First-principles data

Task: estimate the DFT (r2SCAN) result for LiGaSeS in I212121 (+1.5% biaxial strain in the (001) plane).
Answer: volume 21.8 Å³ per atom

Task: estimate the r²SCAN+D4 result for MgZn4Se5 in I-4m2.
Answer: lowest optical phonon at the zone centre (negative if imaginary) 48.85 cm⁻¹, mean electronic relative permittivity 5.885, long-wavelength refractive index (mean over directions) 2.426 and birefringence (extraordinary less ordinary index) -0.026